Computed values

Calculations on one substitutional platinum atom on the molybdenum sublattice 2.3 Å beneath the Mo/Si-terminated (110) facet of tetragonal-phase MoSi2 with BEEF-vdW on rescaled rev-vdW-DF2 geometries (remark: the same calculation in rev-vdW-DF2 missed its lab check on pure metals) yield a reaction energy ΔE for host + Pt(s) → Pt-substituted host + Mo(s) of 1.56 eV and an impurity segregation energy, E(this site) − E(same site type 4.6 Å deep) of -0.43 eV.

With HSE06 on r²SCAN geometries, we obtain for an In atom (bonded to 5 O; 2.75 Å from the defect) at an O vacancy (charge +2; the missing O was bonded to 3 In; nearest metals In at 2.3 Å, In at 2.5 Å, In at 2.7 Å, Ga at 3.2 Å and Ga at 3.6 Å) in amorphous InGaZnO4 with a low mass density of 4.75 g cm⁻³ (remark: such values missed their lab check, which had only other elements; a learned potential made the glass) a quadrupole coupling constant C_Q of ¹¹⁵In of 313 MHz.

With HSE06 ΔSCF on r²SCAN+rVV10 geometries, we obtain for an O atom (in CH3O3S; bonded to S) of reacted MeSO3H (split into CH3O3S (on Hf) and H (on O)) on amorphous HfO2 surface at a coverage of 6.7 OH per nm² (coverage 0.84 per nm²) (remark: not checked against measurements; one small patch, and a learned potential made the glass; other products may be lower) an O 1s core-level shift vs. S-bonded O in gaseous MeSO3H of -2.18 eV.

With optB88-vdW//rev-vdW-DF2, we obtain for the elementary step CH3NH2* + * → CH3* + NH2* on Mo(321) (remark: not checked against measurements) a reaction energy with each species adsorbed separately of -1.74 eV.

Calculations on O3* → O2* + O* on Rh(111) precovered with 6.0 Cl/nm² (1.01 nm² cell) with r²SCAN+rVV10//rev-vdW-DF2 (remark: the same calculation in rev-vdW-DF2 missed its lab check on clean surfaces' barriers; an adsorbed state may be short-lived; it may split as it lands; the saddle has no imaginary mode on a rigid slab; the saddle is mainly another motion than the bond's breaking; the slab's lower magnetic state isn't used) yield an energy barrier for the surface reaction from the adsorbed initial state of 0.12 eV.

Calculations on the dissociation of adsorbed CH3NCH into adsorbed CH3NC and H on Ru(0001) with optB88-vdW//rev-vdW-DF2 (remark: not checked against measurements) yield a reaction energy with each species adsorbed separately of 0.10 eV.

Calculations on a neutral Li atom interacting with a neutral Y atom in vacuum (lowest electronic state found, relative to the separate atoms) with scalar-relativistic CCSD(T) (remark: not checked against measurements) yield an interaction energy ΔE_int at 0.1 Å of 8118.4 eV, an interaction energy ΔE_int at 0.125 Å of 5621.4 eV, an interaction energy ΔE_int at 0.15 Å of 4068.0 eV, an interaction energy ΔE_int at 0.2 Å of 2352.9 eV, an interaction energy ΔE_int at 0.25 Å of 1513.5 eV and an interaction energy ΔE_int at 0.3 Å of 1048.8 eV.

With CCSD(T)//ωB97X-D3(BJ), we obtain for the gas-phase DEA reaction GaOBr + e⁻ → GaBr⁻ + O (remark: not checked against measurements) a 0 K thermochemical limit for the reaction of 2.90 eV.

With HSE06 on r²SCAN geometries, we obtain for an ordered substitutional alloy with O occupying 1/16 of the Si sites in Si (space group Fd-3m) (neutral Si15O cell of symmetry Imm2, in tension along [111], other stresses relaxed) (remark: not checked against measurements; the cell distorts with no load, and only one orientation of that was followed; earlier instabilities weren't tested) an estimated ideal tensile strength σ_ideal at the r2SCAN peak-stress strain of 18.7 GPa.

With transition-state theory on ωB97M-V//r²SCAN+rVV10, we obtain for the reaction ethanedithiol → C2H5S2* + H* (by S-H scission, opening one of the surface's Si-O bonds; ethanedithiol = 1,2-ethanedithiol) on a-SiO2 with a surface OH coverage of 4.1 per nm² (1.45 nm² cell, gas at 10 Pa) (remark: r2SCAN+rVV10 missed its lab check on sticking probabilities; one patch of a glass that a learned potential made; the slab has a lower form) an Arrhenius activation energy Ea with the adsorbed state as initial state, T = 250 °C of 1.59 eV, a log10 of the rate constant from the adsorbed state in s⁻¹ at 250 °C of -3.8, a log10(k_rev/s⁻¹) at 250 °C of 1.7 and a log10 of the gross forward rate per site in s⁻¹ at 250 °C, not corrected for the reverse reaction of -8.5.

Calculations on the reaction SiH2* → SiH* + H* (decomposition of an adsorbed fragment; the group's H moves to a surface Ge atom that is bonded to its site) bridging neighbouring atoms of two dimers in one row (Ge and Ge) on otherwise clean germanium(001)-2×1, strained by +1.5% in-plane (2.64 nm² cell) with HSE06-D3(BJ)//r²SCAN+rVV10 (remark: not checked against measurements) yield an energy of reaction to the product, lowest-energy site found of -0.39 eV.

With r2SCAN, we obtain for CoSi2 (space group Fm-3m) (fluorite-type structure, under a constant hydrostatic pressure of 4 GPa, in tension along [100], other stresses relaxed, stress and strain counted from the hydrostatic state) (remark: run without spin, though a magnetic state lies lower at the highest stress; past the first instability in r2SCAN) a min. Si-Si distance at max. stress (neighbors defined at zero strain) of 2.36 Å, a length of the longest original Si–Si bond at the stress maximum of 4.16 Å, a shortest Co–Si bond length at peak stress among bonds present in the unstrained crystal of 2.67 Å and a length of the longest original Co–Si bond at the stress maximum of 2.67 Å.

Calculations on the fragmentation of an isolated SnCl3(NiPr2) molecule into SnCl3⁻ and NiPr2 upon electron attachment with B2GP-PLYP-D3(BJ)//ωB97X-D3(BJ) (remark: not checked against measurements) yield a 0 K thermochemical limit for the reaction of -1.52 eV.

Calculations on one Kr atom in Si46N32C26H28 model of a-SiCN:H at 21 at% H (at one cell's bottleneck, in a ring of 9 Si, 4 C and 5 N atoms, centred 1.28 Å from the nearest atom of the undisturbed glass, closest contact Kr to H 2.17 Å, at the transition state) with r²SCAN+rVV10 (remark: the glass is a bond-switching model) yield a Bader effective charge of krypton of 0.00 e, a greatest distance moved by any atom of the glass of 1.37 Å and a strain energy stored in the glass of 1.78 eV.

Calculations on the reaction SiHCl3(g) → SiCl3* + H* (dissociative adsorption; SiCl3 goes to the Ge atom and H to the Si atom) at the two atoms of one dimer (bare Si and bare Ge) on clean Si(001)-(2×1) (2.36 nm² cell) with transition-state theory on HSE06-D3(BJ)//r²SCAN+rVV10 (remark: r2SCAN+rVV10 missed its lab check on barriers) yield a lg(r/s⁻¹) per free surface site, gas → TS, 1 Torr, 400 °C of 1.7, a lg(r/s⁻¹) per free surface site, gas → TS, 1 Torr, 600 °C of 1.7, a lg(r/s⁻¹) per free surface site, gas → TS, 1 Torr, 800 °C of 1.7, a lg(r/s⁻¹) per free surface site, gas → TS, 1 Torr, 1000 °C of 1.7, a log k (base 10, s⁻¹) referenced to the adsorbed state, T = 400 °C of 8.6 and a log k (base 10, s⁻¹) referenced to the adsorbed state, T = 600 °C of 9.3.

Calculations on SiH2I* → SiHI* + H* on the Si-terminated Mo5Si3(110) surface with harmonic transition-state theory on optB88-vdW//rev-vdW-DF2 (remark: the same calculation in rev-vdW-DF2 missed its lab check on barriers) yield a 200 °C forward rate constant, log10(k/s⁻¹) of 6.0, a 300 °C forward rate constant, log10(k/s⁻¹) of 7.3, a 400 °C forward rate constant, log10(k/s⁻¹) of 8.2 and a base-10 logarithm of the per-site reverse rate constant in s⁻¹ at 300 °C and unit coverages of 6.0.

With r2SCAN, we obtain for a Zn atom (bonded to 4 O at 1.92 to 2.07 Å) in amorphous oxide of In and Zn in the atomic ratio 1:3 (defect-free, quenched sample 1) (remark: such values missed their lab check; a learned potential made the glass) a ⁶⁷Zn quadrupole coupling C_Q (eQV_zz/h) of -20.0 MHz and a quadrupole asymmetry parameter η of 0.23.

Calculations on SiCl2F* → SiClF* + Cl* on the Si-terminated NiSi2(111) surface with rev-vdW-DF2 yield a Si–Cl distance in the transition state, breaking bond of 2.29 Å, a magnitude of the TS imaginary frequency with the slab atoms held fixed of 73 cm^-1, a net adsorbate charge at the transition state from Bader analysis of -0.26 e and a ZPE difference between transition state and initial state of -0.02 eV.

Calculations on NH3 on F-precovered Ir(111) (7.8 F/nm²) (1.03 nm² cell) with r²SCAN+rVV10//rev-vdW-DF2 (remark: the same calculation in rev-vdW-DF2 missed its lab check on clean surfaces) yield a surface binding energy of the adsorbate, Eb (negative if bound) of -3.01 eV and a weakening of adsorption relative to the clean surface (positive if weaker) of -1.54 eV.

With ωB97M-V/SMD//B3LYP-D4, we obtain for the aqueous cleavage of the Al-O bond of [Al(OH)3-OSi(OH)3]⁻ (a cluster model of a silicate of Al) by F⁻ (3 further explicit waters, etchant at 1 mol/L, a path on which the metal first binds the new group) (remark: this method missed its lab check; continuum solvation is poor at so high a charge; the metal has fewer neighbors than in many solids, so may react far more easily than its film; the metal may hold too few waters; ωB97M-V's barriers on metals are below measured ones; forms with a further bridge, which can be much lower, were left out) a Δ‡G at 25 °C (greatest increase from the reactants or any preceding local minimum) of 51.1 kJ mol⁻¹ and a log10(k_Eyring/s⁻¹) per bond at 25 °C with 1 mol/L etchant of 3.8.

With HSE06 on r²SCAN geometries, we obtain for the C vacancy at the C core of the basal 90° Shockley partial in SiC (space group P63mc) (4H polytype, Burgers vector 1/3⟨1-100⟩, line along ⟨11-20⟩, glide plane (0001), core structure: glide set, with the double-period reconstruction, one defect per 12.3 Å of line) (remark: the same calculation in r2SCAN missed its lab check in Si) a dislocation binding energy for a Fermi level 0.49 eV above the valence band maximum, positive if attractive of 1.50 eV and a dislocation binding energy for a Fermi level 2.91 eV above the valence band maximum, positive if attractive of 4.07 eV.

Calculations on the gas-phase reaction Pb(OMe)2 → PbH(OMe) + HCHO with ωB97M-V in PySCF (remark: not checked against measurements; the saddle lies below the separated products) yield an enthalpy of activation, ΔH‡, at T = 298 K for one step of 121.7 kJ mol⁻¹.

Calculations on a neutral Al atom interacting with a neutral Ti atom in vacuum (lowest electronic state found, relative to the separate atoms) with scalar-relativistic CCSD(T) (remark: not checked against measurements) yield an interaction energy ΔE_int at 0.15 Å of 10034.0 eV, an interaction energy ΔE_int at 0.2 Å of 5738.5 eV, an interaction energy ΔE_int at 0.25 Å of 3617.8 eV, an interaction energy ΔE_int at 0.3 Å of 2472.5 eV, an interaction energy ΔE_int at 0.35 Å of 1731.6 eV and an interaction energy ΔE_int at 0.4 Å of 1210.9 eV.

Calculations on the reaction HF(g) → F(surface) + 1/2 H2(g) on bare Cu(110) following fluorine adsorption, 1.4 × 10¹⁴ cm⁻² F added (0.72 nm² cell) with RPBE//r²SCAN+rVV10 (remark: r2SCAN+rVV10 missed its lab check) yield an integral reaction energy at this coverage, averaged from zero coverage of -0.18 eV.